Calculated properties

## O vacancy complexed with added hydrogen near the interface of a Si$_{4}$O$_{5}$N$_{2}$ film with its Si(001) substrate, distance from interface 1 into the amorphous Si$_{4}$O$_{5}$N$_{2}$: 1.5 Å
HISS results
remark: one site in one model; the passivant doesn't stay bonded at the defect; the same calculation in HSE06 missed its lab check
trap energy E$_{T}$ − E$_{V}$ for the +1/-1 transition, referenced to the Si valence band: 0.89 eV

## an O vacancy near the interface of HfO2/SiO2 on Si(001) (model 2), 2.8 Å into the amorphous SiO2 from interface 3, the second interface of SiO2 with HfO2, at a site bonded to 2 Si
r2SCAN results
remark: one site in one model; one charge is only metastable; not converged with the cell's size; the same calculation in HSE06 missed its lab check
trap energy E$_{T}$ − E$_{V}$ for the +2/0 transition, referenced to the Si valence band: -0.95 eV

## near-interface C–H complex (C on the Si site) in Si$_{3}$N$_{4}$/Si(001), in the silicon, 3.8 Å away from interface 1
TASK results
remark: one site in one model; the same calculation in HSE06 missed its lab check
trap energy E$_{T}$ − E$_{V}$ for the +1/-1 transition, referenced to the Si valence band: 1.00 eV

## interstitial H near the SiO$_{2}$/Si(111) interface, within amorphous SiO$_{2}$, 0.1 Å off interface 1, attached to 2 Si in charge state q = +1, to 1 Si in charge state q = -1
HISS results
remark: one site in one model; its rebonding leaves an atom further out short of a bond; the same calculation in HSE06 missed its lab check
trap energy E$_{T}$ − E$_{V}$ for the +1/-1 transition, referenced to the Si valence band: 0.84 eV